With HSE06 on r²SCAN geometries, we obtain for an O atom (bonded to 2 In and 2 Ga; 3.20 Å from the defect) at an O vacancy with one H 3.4 Å away (charge -1; as H on metal; the missing O was bonded to 1 In, 1 Ga and 2 Zn; the metals nearest to the vacant site are In at 1.4 Å, In at 2.1 Å, In at 2.1 Å, Zn at 3.0 Å and Ga at 3.4 Å) in amorphous oxide with a metal composition of In:Ga:Zn = 4:2:3 (remark: such values missed their lab check; a learned potential made the glass; metals trap two of the electrons, and in HSE06 such forms are almost never as stable as charge +1) a nuclear quadrupole coupling constant C_Q of ¹⁷O of 2.37 MHz.
Calculations on the aqueous cleavage of the Si-N bond of Si(OSiH3)(NH2)2-NHSiH3 (a cluster model of silicon oxynitride) by HO2⁻ (keeping its O-O bond) (associative pathway, 3 additional explicit waters, etchant concentration 1 mol/L) with ωB97M-V/C-PCM//B3LYP-D4 (remark: this method missed its lab check; in ωB97M-V/SMD it lies below a neighboring minimum, so is no barrier from that side) yield a ΔG(separated reactants → TS2) at 25 °C (H transfer) of 44.2 kJ/mol.